DFT results

formula  space group  system  functional  remark  result
ScRh3  Pm-3m  (311) surface, 5.8 Å film  LDA  -  DOS within ~0.2 eV of E_F 1.235 states/eV per atom
orthorhombic SrZnO2  Pnma  (100)-oriented surface, film thickness 14.5 Å  r2SCAN+SOC  doubtful: it includes the strain energy of another functional's geometry  surface energy per unit area 1.29 J/m2